1. AgGaTe2 (101)/AgInSe2 (101) junction, fit 2: r²SCAN+rVV10 with dielectric-dependent hybrid r²SCAN band edges (remark: not checked against measurements) band offset VBM(AgGaTe2) − VBM(AgInSe2) 0.64 eV, band offset CBM(AgGaTe2) − CBM(AgInSe2) 0.75 eV
2. WSe2 (0001) deposited on TiS2 (0001): r²SCAN+rVV10 work of interfacial separation 0.38 J/m2, minimum interfacial distance 3.51 Å, interface dipole potential -1.05 eV
3. amorphous AlO1.09N0.27/single-layer WS2: r²SCAN with hybrid band edges (remark: a learned potential made the glass; this method failed its lab check) ΔEc (barrier for electrons) 1.687 eV, ΔEv (barrier for holes) 2.151 eV
4. Si0.375Ge0.625/Ge on Si(110): HSE06 + SOC band offset CBM(Ge) − CBM(Si0.375Ge0.625) 0.013 eV, band offset VBM(Si0.375Ge0.625) − VBM(Ge) -0.416 eV, theoretical energy gap of Si0.375Ge0.625 0.575 eV, theoretical energy gap of Ge 0.173 eV
5. I4/mmm MoSi2(001) on Pnma NdBO3(101): r²SCAN+rVV10 with HSE06 band edges (remark: this method failed a lab check: a barrier's change between two metals on one substrate; 4f levels left out) Ec − EF at the interface 2.89 eV, EF − Ev at the interface 3.53 eV
6. crystalline HfZrN2 on amorphous HfO2: DFT (r2SCAN) (remark: a learned potential made the glass; this method failed its lab check) effective work function of the metal on the dielectric 4.572 eV
7. LaPd3 (111) deposited on CaPtF6 (01-12): r²SCAN+rVV10 minimum interfacial distance 2.23 Å, interface dipole potential -1.64 eV
8. single-layer WS2/Ag (111): r²SCAN+rVV10 rigid work of separation 0.635 J/m2, monolayer–substrate separation 2.759 Å, contact work function 4.582 eV, vacuum-level shift ΔE_vac upon sheet adsorption -0.313 eV
9. Rh (100) on SrSe (100): r²SCAN+rVV10 with HSE06 band edges (remark: this method failed a lab check: a barrier's change between two metals on one substrate) Ec − EF at the interface 0.87 eV, EF − Ev at the interface 2.07 eV
10. TiS3 (10-1) deposited on Ga2AsP (100) [zincblende (110)]: r²SCAN+rVV10 work of interfacial separation 0.54 J/m2, minimum interfacial distance 2.12 Å, interface dipole potential 0.60 eV
11. W3Cr on amorphous SiO2: r²SCAN with HSE06 band edges (remark: a learned potential made the glass; doubtful) EF − Ev at the interface 5.037 eV
12. Sr0.5Pb0.5Hf0.75Sn0.25O3/Ba0.5Pb0.5ZrO3 on Sr0.5Pb0.5Hf0.75Sn0.25O3(001): a dielectric-dependent hybrid + SOC (remark: this method failed a lab check: barrier for electrons) band offset CBM(Ba0.5Pb0.5ZrO3) − CBM(Sr0.5Pb0.5Hf0.75Sn0.25O3) -0.244 eV
13. C54-TiSi2(010)/Si(001) interface with N substituted for Si, 1.35 × 10¹⁴ atoms per square centimeter: DFT (r2SCAN) (remark: another sort of site lies lower; a nearly equal site gives another shift; the contact is strongly strained; an idealized interface; this method failed its lab check) E_rel of an interstitial in bulk Si vs. the main interface site 2.01 eV, energy on the substitutional site in the interior of Si relative to the main interface site 2.18 eV, relative energy (Si site in the 7th atomic layer of Si vs. main interface site) 2.13 eV, energy at the substitutional site in the third Si atomic layer relative to the main interface site 0.67 eV, energy difference ΔE (substitutional site in the 2nd Si atomic plane minus main interfacial site) 0.00 eV, E(Si site, 1st atomic layer of Si) − E(main interface site) 0.07 eV
14. junction between β-(AlxGa1−x)2O3 (x = 0.25) and β-AlGaO3, (001) orientation, at the in-plane lattice constant of β-Ga2O3: a dielectric-dependent hybrid + SOC (remark: this method failed a lab check: barrier for holes) band offset VBM(β-Al0.5Ga1.5O3) − VBM(β-AlGaO3) 0.159 eV
15. Ca2SnO4 (111) deposited on SrN6 (113): r²SCAN+rVV10 work of interfacial separation 0.84 J/m2, minimum interfacial distance 2.41 Å, interface dipole potential -0.39 eV
16. Pt2Si (100) deposited on Ba2ZnN2 (001): r²SCAN+rVV10 (remark: this method failed a lab check: work of separation) work of interfacial separation 1.14 J/m2
17. Zn (0001)–antifluorite-structured Li2O (110) interface: r²SCAN+rVV10 (remark: this method failed a lab check: a work of adhesion's change between two substrates) work of separation (WoS) 0.87 J/m2, Wad (capped at 2γ_metal) 0.87 J/m2, wetting angle 59 deg
18. amorphous Al0.9Ca0.1O1.45/4H-SiC: r²SCAN with hybrid band edges (remark: a learned potential made the glass; this method failed a lab check: barrier for electrons) ΔEc (barrier for electrons) 0.783 eV
19. Pnma YAlO3(100) on Ia-3 Lu2O3(110): r²SCAN+rVV10 with HSE06 band edges band offset VBM(YAlO3) − VBM(Lu2O3) -0.74 eV, band offset CBM(YAlO3) − CBM(Lu2O3) 0.90 eV
20. SnO2 (100) deposited on AlAs (110): r²SCAN+rVV10 work of interfacial separation 1.51 J/m2, minimum interfacial distance 1.76 Å, interface dipole potential 0.45 eV
21. Pm-3m YZn(111) on P-3c1 Mg4Ta2O9(0001): r²SCAN+rVV10 (remark: this method failed a lab check: work of separation) work of interfacial separation 2.17 J/m2
22. NaI (110) deposited on SrCN2 (01-12): r²SCAN+rVV10 work of interfacial separation 0.44 J/m2, minimum interfacial distance 2.46 Å, interface dipole potential 0.79 eV
23. P63/mmc NbSe2(0001) on Pnma Ca2GeO4(101): r²SCAN+rVV10 minimum interfacial distance 2.96 Å, interface dipole potential 1.29 eV
24. Al (001)–V-terminated aluminium diboride-structured VB2 (0001) interface: r²SCAN+rVV10 work of separation (WoS) 4.23 J/m2, Wad (capped at 2γ_metal) 2.39 J/m2, wetting angle 0 deg, equilibrium interfacial distance d0 2.03 Å